Calculated properties

compound; symmetry; theory; result
La2IrPd3Al4; P-4m2; DFT (r2SCAN); "elastic stiffness constant C11 147 GPa; elastic stiffness constant C12 82.9 GPa; elastic stiffness constant C13 96.3 GPa; elastic stiffness constant C33 141 GPa; elastic stiffness constant C44 39.8 GPa; elastic stiffness constant C66 10.8 GPa"
Zn8IrSc3; No. 160; DFT (r2SCAN); "volume-specific absorption cross-section σ_abs/V of a small sphere in H₂O (400–700 nm) 15 μm²/μm³; volume-specific absorption cross-section σ_abs/V of a small sphere in H₂O (700–1350 nm) 5.2 μm²/μm³"
Cu2ScTe3; C2/m; hybrid DFT (HSE06); calculated SOC-corrected band gap 0.00 eV
PdK2BrF3; No. 38; r²SCAN shifted to the HSE06 gap; "n_∞ 1.70; high-frequency dielectric constant 2.89; real refractive index (589 nm) 1.74; optical anisotropy Δn in the long-wavelength limit 0.207; birefringence value (Δn) at λ = 589 nm 0.245; direct absorption onset at α = 1 μm⁻¹ 3.31 eV"
AgSbTeSe; No. 8; r²SCAN+rVV10; "shortest Sb–Se bond length 2.51 angstrom; shortest Ag–Se bond length 2.70 angstrom; shortest Ag–Te bond length 2.82 angstrom"
NaLa5Se8; I-4; r²SCAN+rVV10; "mean atoms-in-molecules (AIM) charge on Na 0.86 e; mean atoms-in-molecules (AIM) charge on La 1.82 e; mean atoms-in-molecules (AIM) charge on Se -1.25 e"
Y2PdSi; Amm2; DFT (r2SCAN); "occupation n_4d per Y atom 1.9; centroid of the occupied Y 4d PDOS (E_F = 0) -2.00 eV; occupation n_4d per Pd atom 9.2; centroid of the occupied Pd 4d PDOS (E_F = 0) -3.46 eV; occupation n_3p per Si atom 3.2; centroid of the occupied Si 3p PDOS (E_F = 0) -2.12 eV"
Cr2Al3Y3O12; No. 230; r²SCAN+U; electron effective mass 4.90 m_e
IrLaPN; No. 129; DFT (r2SCAN); bulk elastic modulus 185 GPa
OsRb2Br4Cl2; No. 12; hybrid DFT (HSE06); calculated energy gap 1.55 eV
CaTiWP3O12; No. 9; hybrid DFT (HSE06); calculated energy gap 1.73 eV
Cu4PdNi4; No. 139; DFT (r2SCAN); "partial DOS of Ni 3d states at E_F per eV and Ni atom 1.07; partial DOS of Pd 4d states at E_F per eV and Pd atom 0.36; partial DOS of Cu 3d states at E_F per eV and Cu atom 0.20"
InHg2AgTe4; No. 121; r²SCAN+rVV10; "silver electric field gradient (V_zz) 1.30 ×10²¹ V/m²; (V_xx − V_yy)/V_zz at the Ag site 0.00; indium electric field gradient (V_zz) 0.26 ×10²¹ V/m²; (V_xx − V_yy)/V_zz at the In site 0.00; abs(C_Q) for In 4.86 MHz; maximum indium nuclear quadrupole resonance (NQR) frequency 0.810 MHz"
V2FeRh3; Cmmm; DFT (r2SCAN); "partial DOS of V 3d states at E_F per eV and V atom 0.76; partial DOS of Fe 3d states at E_F per eV and Fe atom 0.59; partial DOS of Rh 4d states at E_F per eV and Rh atom 0.33"
VOBr; No. 59; r²SCAN+U+rVV10; "effective mass of electrons along the crystallographic b axis 2.1 m_e; electron effective mass m_e* along the a direction 5.3 m_e; effective mass of electrons along the crystallographic c axis 48 m_e"
Ti5KS8; No. 12; DFT (r2SCAN); "shortest Ti–S bond length 2.38 angstrom; shortest K–S bond length 3.37 angstrom"